Relaxed structures from a DFT study of these cases:
- bulk wurtzite Al0.67Sc0.33N; ordered alloy with zigzag chains of the rarer cation, stress-free
- bulk bcc Mo; stress-free
- a shorted capacitor of wurtzite Al0.67Sc0.33N (0001) between Mo(110) electrodes; 8 cation planes thick, ordered alloy with zigzag chains of the rarer cation, bcc Mo strained to fit the film, abrupt single-domain model

They can include metastable forms, forms that only their symmetry keeps from distorting, and reference structures, such as a clean host or a free molecule. Many lattices were held, and may come from another functional. Learned potentials proposed many of the starting structures, and made any amorphous part.

A periodic stack of film and electrode (48 Al, 48 Mo, 72 N, 24 Sc and 12 W atoms), relaxed in r2SCAN+rVV10 with its third lattice vector free:
204
Lattice="5.6364 0 0 -2.8182 14.7152 0 -0.7538 2.1008 31.47" pbc="T T T"
Al -0.049 6.532 0.013
N 2.886 1.799 1.8
N 0.029 3.093 1.823
N 3.012 11.637 1.809
N 0.166 12.852 1.79
N 0.073 6.625 1.88
N 2.885 7.956 1.861
N -0.122 9.763 2.045
N 2.65 14.725 2.045
N 2.612 4.861 2.067
Sc 1.988 9.803 2.294
Sc -0.871 14.663 2.266
Sc -0.94 4.881 2.388
Al -0.958 8.089 2.449
Al 1.913 13.019 2.447
Al 4.642 1.665 2.473
Al 1.81 3.191 2.466
Al 1.837 6.544 2.494
Al -0.885 11.454 2.461
N 4.576 1.763 4.334
N 1.746 3.069 4.332
N -1.031 7.993 4.329
N -1 11.56 4.325
N 1.813 12.9 4.315
N 1.779 6.65 4.364
N -0.823 4.871 4.535
N 2.05 9.786 4.472
N -0.784 14.672 4.453
Sc -0.037 9.768 4.819
Sc 2.767 14.695 4.813
Al 2.803 1.634 4.933
Sc 2.721 4.856 4.867
Al -0.006 6.551 4.949
Al 2.83 8.104 4.931
Al 2.853 11.456 4.927
Al 0.03 13.01 4.924
Al -0.02 3.192 4.959
N 2.888 1.742 6.812
N 0.071 3.09 6.83
N 0.073 6.651 6.825
N 2.897 8.003 6.815
N 2.913 11.56 6.806
N 0.093 12.907 6.801
N 2.655 4.865 7.011
N -0.137 9.777 6.988
N 2.673 14.687 6.974
Sc -0.892 4.872 7.347
Sc 1.944 9.784 7.345
Sc -0.883 14.676 7.345
Al 4.672 1.638 7.423
Al 1.851 3.184 7.436
Al 1.856 6.554 7.421
Al -0.957 8.103 7.419
Al -0.943 11.458 7.411
Al 1.871 13.008 7.408
N 4.603 1.741 9.303
N 1.785 3.087 9.314
N 1.783 6.651 9.298
N -1.034 7.999 9.298
N -1.026 11.563 9.293
N 1.791 12.91 9.287
N -0.807 4.868 9.499
N 2.018 9.782 9.503
N -0.8 14.684 9.485
Sc 2.741 4.872 9.842
Sc -0.076 9.778 9.832
Sc -2.882 14.683 9.842
Al 2.827 1.643 9.919
Al 0.004 3.186 9.918
Al 0.005 6.552 9.906
Al 2.824 8.091 9.905
Al 2.83 11.471 9.901
Al 0.014 13.009 9.904
N 2.911 1.742 11.798
N 0.089 3.086 11.797
N 0.082 6.649 11.781
N 2.897 7.983 11.779
N 2.903 11.576 11.777
N 0.091 12.915 11.782
N 2.668 4.874 12.004
N -0.158 9.775 11.994
N 2.685 14.685 11.99
Sc -0.871 4.87 12.327
Sc 1.954 9.779 12.281
Al 4.69 1.645 12.415
Al 1.868 3.183 12.411
Al 1.849 6.558 12.412
Al -0.968 8.077 12.395
Al -0.958 11.477 12.386
Al 1.864 13.011 12.407
Sc -0.87 14.686 12.351
N 4.625 1.738 14.291
N 1.802 3.081 14.286
N 1.755 6.666 14.292
N -1.056 7.963 14.268
N -1.042 11.587 14.255
N 1.776 12.914 14.283
N 2.035 9.776 14.421
N -0.788 4.863 14.486
N -0.79 14.7 14.526
Sc -0.075 9.771 14.7
Sc 2.744 4.883 14.783
Sc -2.883 14.677 14.849
Al 2.858 1.666 14.924
Al 0.027 3.184 14.903
Al -0.014 6.553 14.928
Al 2.814 8.098 14.885
Al 2.819 11.458 14.861
Al 0.001 12.996 14.91
N 2.887 11.552 16.729
N 2.978 1.788 16.812
N 0.118 3.071 16.774
N 0.036 6.672 16.833
N 2.876 7.994 16.782
N -0.169 9.765 16.783
N 0.074 12.875 16.792
N 2.615 4.89 16.895
N -2.944 14.663 17.021
Sc 1.899 9.789 17.284
Al -0.967 11.375 17.346
Sc -0.837 14.696 17.329
Al 1.891 3.219 17.404
Sc -0.924 4.842 17.364
Al 1.829 6.543 17.395
Al -0.981 8.175 17.398
Al 1.865 12.988 17.418
Al 4.762 1.637 17.461
W -2.863 14.667 19.808
W 1.922 4.872 19.875
W 0.038 7.269 19.948
W 3.689 2.443 19.996
W 0.882 2.455 19.976
W 2.865 7.364 19.965
W -1.852 9.822 20.004
W 0.927 9.774 20.048
W 1.903 12.191 20.046
W -0.925 12.251 20.024
W -0.015 14.681 20.117
W -0.909 4.843 20.158
Mo 0.02 3.637 22.212
Mo 2.81 3.629 22.187
Mo 0.994 6.091 22.186
Mo 3.76 6.104 22.193
Mo -0.912 8.532 22.186
Mo 1.892 8.54 22.165
Mo 0.006 10.997 22.206
Mo 2.835 10.991 22.218
Mo -1.902 13.457 22.182
Mo 0.953 13.467 22.201
Mo -0.988 15.901 22.179
Mo 1.888 15.907 22.175
Mo 0.957 2.425 24.421
Mo 3.752 2.419 24.422
Mo -0.916 4.862 24.44
Mo 1.898 4.873 24.437
Mo 0.031 7.322 24.434
Mo 2.868 7.328 24.427
Mo -1.876 9.768 24.407
Mo 0.939 9.76 24.417
Mo -0.946 12.231 24.405
Mo 1.862 12.222 24.421
Mo -2.851 14.688 24.411
Mo -0.015 14.677 24.419
Mo 1.955 8.54 26.634
Mo -0.029 10.988 26.613
Mo 2.78 11.003 26.584
Mo -1.955 13.464 26.585
Mo -0.985 15.881 26.641
Mo 1.852 15.897 26.625
Mo 0.043 3.636 26.684
Mo 2.845 3.642 26.669
Mo 1.018 6.113 26.686
Mo 3.839 6.08 26.682
Mo -0.871 8.556 26.673
Mo 0.872 13.44 26.686
Mo 3.682 2.513 28.745
Mo -1.3 12.431 28.699
Mo 3.104 7.27 28.807
Mo 1.077 9.705 28.773
Mo -0.04 14.669 28.827
Mo 0.925 2.223 28.882
Mo -0.702 4.771 28.863
Mo 1.946 4.902 28.903
Mo 0.022 7.382 28.901
Mo -1.861 9.943 28.902
Mo 1.521 12.009 28.987
Mo -3.057 14.662 28.959
N -1.673 13.724 30.547
N 3.659 3.948 30.571
N 0.791 5.1 30.727
N 1.133 15.016 30.719
N 0.942 8.744 30.764
N -1.782 10.083 30.962
N -1.667 7.019 31.057
N 1.367 11.918 31.201
N -1.59 16.769 31.216
Sc 4.8 2.16 31.335
Sc -0.742 11.85 31.324
Al 1.95 3.737 31.415
Sc 1.872 6.94 31.36
Al 2.069 10.177 31.447
Al 2.169 13.58 31.437
Al -0.687 15.146 31.407
Al -0.927 5.343 31.453

A periodic stack of film and electrode (48 Al, 48 Mo, 72 N, 24 Sc and 12 W atoms), relaxed in r2SCAN+rVV10 with its third lattice vector free:
204
Lattice="5.6364 0 0 -2.8182 14.7152 0 1.0618 -5.309 31.4598" pbc="T T T"
Al 0.01 6.57 0.005
N 2.946 1.866 1.765
N 0.114 3.062 1.795
N 2.843 8.044 1.802
N 2.785 11.518 1.846
N -0.054 12.924 1.832
N 0.083 6.709 1.879
N 5.417 -0.038 1.995
N -0.208 9.833 2.049
N 2.631 4.931 2.088
Sc 1.882 0.048 2.268
Sc -0.89 4.895 2.293
Al 4.68 1.663 2.434
Al -1.004 8.14 2.431
Al 1.756 13.011 2.413
Al 1.863 3.238 2.451
Al 1.837 6.604 2.486
Sc 1.849 9.772 2.458
Al -1.063 11.485 2.47
N 4.572 1.775 4.304
N 1.755 3.109 4.313
N -1.097 8.032 4.318
N -1.12 11.592 4.339
N 1.708 12.917 4.296
N 1.973 0.01 4.448
N 1.748 6.704 4.35
N -0.822 4.898 4.482
N 1.945 9.802 4.58
Sc 5.524 -0.02 4.806
Sc 2.724 4.903 4.805
Al 2.79 1.669 4.918
Al -0.025 3.22 4.921
Al -0.042 6.584 4.92
Sc -0.157 9.814 4.879
Al -0.064 13.045 4.907
Al 2.779 8.125 4.974
Al 2.746 11.499 4.951
N 2.855 1.776 6.794
N 0.038 3.119 6.798
N 0.028 6.687 6.804
N 2.852 8.027 6.838
N 2.838 11.601 6.822
N 0.022 12.942 6.792
N 5.436 -0.003 6.966
N 2.623 4.901 6.976
N -0.216 9.814 7.023
Sc 1.881 0.005 7.329
Sc 4.706 4.899 7.327
Sc 1.882 9.813 7.331
Al 4.633 1.675 7.402
Al 1.817 3.223 7.405
Al 1.808 6.573 7.413
Al -1.009 8.122 7.433
Al -1.017 11.506 7.424
Al 1.798 13.047 7.414
N 4.553 1.775 9.281
N 1.736 3.12 9.288
N 1.729 6.675 9.292
N -1.086 8.022 9.305
N -1.086 11.603 9.301
N 1.729 12.943 9.291
N 1.965 0.003 9.471
N -0.857 4.896 9.486
N 1.964 9.812 9.49
Sc 5.518 0.002 9.825
Sc 2.691 4.899 9.83
Sc -0.129 9.811 9.812
Al 2.773 -1.669 9.906
Al 2.777 1.676 9.899
Al -0.045 3.215 9.898
Al -0.048 6.578 9.903
Al 2.767 8.122 9.897
Al 2.769 11.5 9.899
N 2.856 -1.768 11.784
N 2.854 1.771 11.778
N 0.03 3.109 11.777
N 0.022 6.68 11.776
N 2.84 8.02 11.774
N 2.851 11.601 11.777
N 5.446 0.002 11.968
N 2.606 4.901 11.995
N -0.205 9.804 11.974
Sc 1.887 0.003 12.338
Sc 4.71 4.894 12.301
Sc 1.894 9.812 12.287
Al 4.635 -1.671 12.396
Al 4.628 1.67 12.402
Al 1.805 3.205 12.392
Al 1.791 6.591 12.396
Al -1.021 8.118 12.385
Al -1.003 11.498 12.377
N -1.064 11.597 14.246
N 4.571 -1.764 14.274
N 4.552 1.763 14.283
N 1.728 3.094 14.265
N 1.695 6.705 14.274
N -1.112 8.012 14.263
N -0.85 4.89 14.448
N 1.981 9.819 14.444
N 1.968 0.001 14.509
Sc 2.677 4.904 14.732
Sc -0.118 9.797 14.744
Al 2.789 -1.691 14.886
Sc 5.52 0.002 14.862
Al 2.782 1.687 14.916
Al -0.044 3.215 14.882
Al -0.08 6.578 14.894
Al 2.755 8.128 14.877
Al 2.8 11.497 14.856
N 2.914 11.596 16.726
N 2.893 -1.817 16.753
N 2.88 1.812 16.809
N 0.035 3.108 16.757
N 2.537 4.91 16.823
N -0.045 6.685 16.79
N 2.813 8.018 16.776
N -0.181 9.784 16.87
N 5.444 -0.006 17.047
Sc 1.94 -0.022 17.35
Sc 4.624 4.873 17.322
Al 1.748 6.55 17.344
Sc 1.898 9.837 17.269
Al 4.674 -1.713 17.394
Al 4.662 1.687 17.436
Al 1.807 3.261 17.383
Al -1.044 8.178 17.394
Al -0.942 11.434 17.381
Mo 5.244 -0.047 19.679
Mo 3.361 2.398 19.924
Mo 0.537 2.508 19.924
Mo 1.604 4.908 19.854
Mo -0.287 7.25 19.935
Mo 2.517 7.4 19.918
Mo 0.487 9.84 19.904
Mo 4.256 -2.453 20.017
Mo 1.431 -2.408 20.013
Mo 3.393 9.847 20.016
Mo 2.414 -0.029 20.106
Mo 4.349 4.858 20.098
Mo 5.24 -3.699 22.141
Mo 1.463 1.205 22.115
Mo 4.325 1.225 22.111
Mo -0.342 3.659 22.126
Mo 2.431 3.663 22.113
Mo 0.607 6.125 22.111
Mo 3.392 6.136 22.127
Mo -1.289 8.581 22.115
Mo 1.506 8.587 22.111
Mo 2.428 -3.683 22.159
Mo 0.515 -1.222 22.169
Mo 3.387 -1.226 22.16
Mo 3.391 2.434 24.342
Mo 1.527 4.905 24.335
Mo -0.362 7.35 24.341
Mo 2.448 7.362 24.342
Mo 1.495 -2.457 24.387
Mo 4.295 -2.457 24.383
Mo 2.43 0 24.395
Mo 5.26 -0.005 24.366
Mo 0.567 2.446 24.352
Mo 4.336 4.9 24.359
Mo 0.555 9.798 24.354
Mo 3.379 9.807 24.361
Mo 1.486 8.578 26.543
Mo 2.422 -3.682 26.634
Mo 5.204 -3.669 26.567
Mo 0.54 -1.242 26.638
Mo 3.371 -1.225 26.627
Mo 1.494 1.213 26.598
Mo 4.349 1.229 26.609
Mo -0.351 3.687 26.582
Mo 2.447 3.672 26.564
Mo 0.604 6.144 26.564
Mo 3.442 6.132 26.571
Mo -1.328 8.572 26.561
W 6.038 -4.784 28.652
W 3.38 2.421 28.663
W 1.699 4.866 28.665
W -0.301 7.259 28.742
W 1.529 -2.476 28.817
W 5.359 -0.068 28.839
W 2.427 0.072 28.77
W 4.35 4.905 28.841
W 4.206 -2.49 28.911
W 0.44 2.508 28.926
W 2.487 7.46 28.874
W 0.418 9.659 28.912
N 5.684 -3.416 30.484
N 2.817 -2.171 30.666
N 2.813 1.382 30.659
N -0.231 6.358 30.727
N 3.012 4.478 30.78
N 2.656 7.528 30.914
N 0.06 2.716 30.953
N 3.071 -5.23 31.12
Sc 3.773 9.318 31.233
N 0.205 -0.371 31.256
Sc 0.898 4.577 31.321
Al 3.884 -3.595 31.386
Al 1.047 -2.025 31.415
Sc 3.794 -0.374 31.359
Al 3.858 2.828 31.386
Al 3.706 6.129 31.439
Al 0.902 7.744 31.406
